Calculated properties

Formula	Symmetry	Theory	Result
CrNb2O6	P42/mnm	r²SCAN+U	m_n* parallel to the (001) plane 1.3 m0; electron mass parallel to the c-axis 13 m0
Mn7SiO12	I41/acd	r²SCAN+U	m_n* parallel to the (001) plane 2.0 m0; electron mass parallel to the c-axis 3.2 m0
MgMn3O7	R-3	r²SCAN+U	m_n* parallel to the (001) plane 1.6 m0; electron mass parallel to the c-axis 2.8 m0
C8H5ClO3	P21/c	r²SCAN+rVV10	electron mass parallel to the b-axis 4.7 m0; electron effective mass at 4° from the c axis 40 m0
Sr2ZnBi2	Pbcm	r²SCAN+rVV10	electron mass parallel to the c-axis 0.49 m0; electron effective mass along [100] 0.93 m0; electron mass parallel to the b-axis 1.1 m0
C16H26B2N2O8	P1	r²SCAN+rVV10	effective electron mass at 4° to the a direction 10 m0
C18H16F4N2	P-1	r²SCAN+rVV10	electron m* at 17° relative to [110] 3.4 m0; electron effective mass at 20° from the c axis 5.5 m0
Rb2ZnCl4	Pnma	r²SCAN+rVV10	electron effective mass along [100] 0.42 m0; electron mass parallel to the b-axis 0.44 m0; electron mass parallel to the c-axis 0.45 m0